Simulation summary

According to transition-state theory on rev-vdW-DF2//r2SCAN+rVV10, the reaction O-H* + HfCl4 → O-HfCl3* + HCl at a full inhibitor layer of trimethoxy(propyl)silane (bound by Si(nPr)(OMe)3 + H* → SiC5H13O2* + CH4O; 1.8 per nm²) on TiN(111) with a full monolayer of O at the next-layer N lattice sites and 1/3 ML H bonded to O (supercell area 1.62 nm², p_gas = 10 Pa) (remark: not checked against measurements; an unconfirmed saddle; with estimated vibrations) has an Arrhenius activation energy of the reaction from the adsorbed state at 250 °C of 0.72 eV, a log10 of the rate constant from the adsorbed state in s⁻¹ at 250 °C of 4.0 and a log10 of the reactive sticking coefficient at 250 °C of -8.8.
According to r2SCAN+rVV10, the band of the twist of CH2 bonded to C and N (3 modes per cell) at the reacting site after the step N-H* + Hf(NEtMe)4 → N-Hf(NEtMe)3* + HNEtMe on AlN(10-10) slab with a single H adsorbed on every top-layer N and a single NH2 on every top-layer Al (cell area 0.9 nm²) (remark: noisy force constants; the product may have lower forms) has a relative contribution of the named vibration to the band of 66 %.
At the PBEsol + defect scattering theory level, La on Ta's site in Ta in Im-3m shows a residual resistivity increase per at.% of defects, dilute limit of 3.95 μΩ cm per at.%.
At the optB88-vdW//r2SCAN+rVV10 level, Mo(C6H6)2 adsorbed on a full inhibitor layer of bis(dimethylamino)dimethylsilane (bound by SiMe2(NMe2)2 → SiC6H17N2* + ½ H2; 2.0 per nm²), less one molecule per cell, on Mo (110), bare (1.54 nm² supercell) (remark: not checked against measurements; a structure isn't fully relaxed; its electronic state is in doubt; the inhibitors move aside, over an unknown barrier) shows an adsorption energy of the intact molecule, negative when bound of -2.42 eV.
According to B2GP-PLYP-D3(BJ)//ωB97X-D3(BJ), the gas-phase dissociative ionization e⁻ + AsCl2(SMe) → AsCl(SMe) + Cl⁺ + 2 e⁻ (remark: not checked against measurements) has a thermochemical threshold at 0 K of 16.04 eV.
According to ωB97M-V/SMD//B3LYP-D4 with no outer waters, the aqueous conversion of [La(C2H6O7P2)(H2O)6]⁺ (square antiprismatic, singlet, ligand bound by 2 phosphoryl O, protonated at alcohol O and phosphoryl O ×2) to [La(C2H6O7P2)(H2O)5]⁺ (capped octahedral, singlet, ligand bound by 2 phosphoryl O, protonated at alcohol O and phosphoryl O ×2) (balanced by liquid water; ligand, in any protonation state: 1-hydroxyethane-1,1-diphosphonate) (remark: not checked against measurements) has a standard-state Gibbs free energy change (25 °C) of 0.6 kJ/mol.
At the a mean-field microkinetic model on r2SCAN+rVV10//rev-vdW-DF2 (worse than guessing on published processes) level, thermal ALD of Al3Sc on Al/Sc-terminated Al3Sc(111) from ScCp2Cl, then Al(CH3)3, then H2 (doses: 10 Pa for 2 s then 100 Pa for 10 s then 100 Pa for 10 s, with 5 s purges) (remark: this model missed its lab check; the model has no sink for the precursor's carbon, so any that stays limits growth; saturation is unsure, as dense layers rebuild the surface; no growth of Al3Sc, with solid C favoured; that may be false, as this functional puts deposition too far uphill) shows a net Al GPC at 100 °C of 0.00 atoms/nm² and a net Sc GPC at 100 °C of 0.00 atoms/nm².
According to rev-vdW-DF2, the reaction WH* + H* → W* + H2* on W(110) (remark: this method puts whole depositions too far uphill) has a Δ_rE for separately adsorbed species of 0.77 eV.
At the PBE0-D3(BJ)/SMD//B3LYP-D4 with no outer waters level, the aqueous conversion of [Hf(C2H4NO2)2(OH)2(H2O)] (pentagonal bipyramidal, singlet, ligand bound by 2 amine N and 2 carboxyl O) to [Hf(C2H4NO2)(C2H5NO2)(OH)3(H2O)] (capped octahedral, singlet, ligand bound by 1 amine N and 2 carboxyl O, protonated at amine N) (balanced by liquid water; ligand, in any protonation state: glycinate) (remark: not checked against measurements) shows a standard-state Gibbs free energy change (25 °C) of 20.3 kJ/mol.
According to r2SCAN+rVV10//rev-vdW-DF2, the decomposition CH3N(C)CH2* → CH2N(C)CH2* + H* over Ni-terminated δ-Ni2Si(100), indexed with b < a < c (remark: the same calculation in rev-vdW-DF2 missed its lab check) has an activation energy (E_a) relative to the adsorbed reactant state of 0.84 eV.
According to r2SCAN, P on the Cu site at the (112)[1-10] symmetric tilt grain boundary in θ-CuAl2 (one segregated atom for every 0.83 nm² of boundary) (remark: not checked against measurements; the fracture surfaces are metastable) has a ΔW_sep per solute atom (Rice-Wang), as-cleaved solute site, negative for embrittlement of -1.15 eV, a change in work of separation per unit area (solute left in its as-cleaved position) of -0.22 J/m² and an as-cleaved fracture-surface segregation energy relative to substitutional solute in bulk CuAl2 (negative = attractive) of -1.30 eV.
According to r2SCAN-D4/SMD//B3LYP-D4, the aqueous oxidation of the Si-C bond of SiF3-CH3 (a cluster model of a low-k organosilicate) by HO2⁻ (3 further explicit waters, etchant at 1 mol/L, multistep oxidation) (remark: this method missed its lab check; B3LYP-D4 and ωB97M-V disagree, so the saddle may be misplaced) has a free energy of activation ΔG_act (25 °C, max. rise from reactants or any prior minimum, even off-path) of 63.6 kJ/mol and a lg(k/s⁻¹) per bond from Eyring theory at 25 °C and c(etchant) = 1 mol/L of 1.7.
At the HSE06 level, V_O near the a-HfO2/a-InGaZn4O7 interface (distance to interface 2 = 5.5 Å, in a-HfO2, Hf coordination number 4, E_F − E_VBM(a-InGaZn4O7) = 0, μ from the O2 molecule) (remark: one site in one model; not checked against measurements) shows a defect formation energy E_f for q = 0 of 6.05 eV.
At the scalar-relativistic Hartree-Fock level, the oxygen–platinum neutral-atom pair in isolation (lowest-lying state found, measured from the free-atom dissociation limit) (remark: not checked against measurements; lacks spin-orbit coupling, which matters here) shows a pair interaction energy at an interatomic distance of 1.4 Å of 4.005 eV and a pair interaction energy at an interatomic distance of 1.5 Å of 1.431 eV.
According to scalar-relativistic r2SCAN, the cobalt–cesium neutral-atom pair in isolation (lowest electronic state found, positive when Cs carries the partial positive charge) has a permanent dipole moment (PDM) at R = 2.2 Å of 6.61 D and a permanent dipole moment (PDM) at R = 2.4 Å of 7.12 D.
According to r2SCAN+rVV10, a Cl atom (in Cl2HMoO; bonded to Mo; one of 2 alike) of reacted MoO2Cl2 (split into Cl2HMoO (with H from the slab, on Si) and O (on Si)) on Si(100)-(2×1), with one H on each dimer atom (coverage 0.85 per nm²) (remark: other products may be lower) has an interatomic distance between bonded Cl and Mo atoms of 2.27 Å and a height above the topmost non-hydrogen atom of the adsorbate-free surface of 3.2 Å.